Computed values

With r2SCAN, we obtain for RbLiWO4 (I-4) a highest vibration at Γ, without the longitudinal shift of 963 cm⁻¹, a strongest Raman line between 700 and 1400 cm⁻¹ of 963 cm⁻¹, a scattering efficiency of the strongest Raman line between 700 and 1400 cm⁻¹ of 88.5 10⁻⁹ per cm and steradian, a scattering efficiency of all the Raman lines between 700 and 1400 cm⁻¹, longitudinal ones aside of 102.7 10⁻⁹ per cm and steradian and a share of the strongest Raman line between 700 and 1400 cm⁻¹ in the spectrum's area of 44 %.